compound, symmetry, system, method, remark, result
reaction Rh(C2H4)2(Cp)* → Rh(C2H4)(Cp)* + C2H4* on Rh(111) precovered with 5.1 O per nm², -, cell cross-section 1.57 nm^2, harmonic transition-state theory on r²SCAN+rVV10//rev-vdW-DF2, "the same calculation in rev-vdW-DF2 missed its lab check on clean surfaces' barriers; only an estimate, as no saddle converged; the slab's lower magnetic state isn't used; may be too fast, as any rise to the separated fragments isn't counted", log10 of the forward rate coefficient in s⁻¹ at 200 °C 0.0; log10 of the forward rate coefficient in s⁻¹ at 300 °C 2.6; log10 of the forward rate coefficient in s⁻¹ at 400 °C 4.4
adsorbed Al(N(CH₃)₂)2[MeC(NMe)2] on the aluminum/ruthenium-terminated (110) surface of RuAl, -, "Me-amd: N,N'-dimethylacetamidinate", r²SCAN+rVV10//rev-vdW-DF2, the same calculation in rev-vdW-DF2 missed its lab check; the slab's lower magnetic state isn't used, "surface binding energy of the adsorbate, Eb (negative if bound) -3.04 eV; formation energy referenced to solid Al and gas-phase CH₄, NH₃ and H₂ 4.72 eV"
amorphous oxide with a metal composition of In:Ga:Zn = 5:1:6, -, "11 O atoms (those within 4 Å of the defect) at interstitial H (charge -1; as H on metal; nearest metals Zn at 1.7 Å, Zn at 1.8 Å, Zn at 2.9 Å, Zn at 2.9 Å and In at 3.1 Å)", r2SCAN meta-GGA, "not checked against measurements; a learned potential made the glass; usually not the lowest form at this charge; without the cell's charged background, about 0.2 eV higher per unit of positive charge", "mean O 1s binding energy shift in the initial-state approximation, relative to the same atoms without the defect -0.11 eV"
reaction 13/4 W(s) + Al(CH3)3(g) → 1/4 WAl4(s) + 3 WC(s) + 9/2 H2(g), -, -, RPBE//rev-vdW-DF2, "this method missed its lab check, putting depositions too far uphill", ΔE_rxn (electronic) 0.83 eV; reaction Gibbs energy at 200 °C with all gaseous species at partial pressures of 1 bar -1.34 eV; reaction Gibbs energy at 300 °C with all gaseous species at partial pressures of 1 bar -1.63 eV; reaction Gibbs energy at 400 °C with all gaseous species at partial pressures of 1 bar -1.92 eV
aqueous cleavage of the Si-Si bond of SiH(OSiH3)2-SiH3 (a cluster model of silicon's native oxide) by OH⁻ with N(CH3)4⁺, -, "explicit solvation by 3 extra waters, 1 molar etchant in preassociated form, associative channel", r²SCAN-D4/SMD//B3LYP-D4, this method missed its lab check, "G_rel of the product complex (25 °C, reference: infinitely separated reactants) -126.0 kJ mol⁻¹"
Ni3Si, Pm-3m, "Pt on Ni's site, rich limits set by the pure elements or spontaneous vacancies, ignoring other compounds", r2SCAN meta-GGA, not checked against measurements, "Pt impurity formation energy in the Ni-rich limit, referenced to bulk Pt 0.17 eV; Pt impurity formation energy in the Si-rich limit, referenced to bulk Pt -0.41 eV"
reaction Al(CH3CH(CH2)CH3)2* → Al(CH3CH(CH2)CH3)* + CH3CH(CH2)CH3* on Al/Cu-terminated η2-CuAl(001) (axes b < c < a), -, -, rev-vdW-DF2, -, "transition-state Al–C bond length for the bond being broken 3.52 Å; ν‡ (magnitude of the imaginary frequency, fixed slab) 20 cm-1; ΔE_ZPE‡ for the forward reaction -0.03 eV"
zinc-blende GaAs, F-43m, "Ti on Ga's site, charge 0, spin 1/2, about D2d symmetry, nucleus: As with 3 Ga at 2.45 to 2.46 Å and 1 Ti at 2.51 Å, 2.51 Å from the atom with the most spin, mean of 4 alike", DD-PBE0 on HSE06 geometries, -, quadrupole coupling constant e²qQ/h of ⁷⁵As -92.3 MHz; N↑ − N↓ in the atom's Voronoi cell -0.005 electrons